Simulation summary

| crystal | space group | method | G [GPa] | Young's modulus (Y) [GPa] |
|---|---|---|---|---|
| Ir2Pd | P-3m1 | DFT-r2SCAN | 149 | 384 |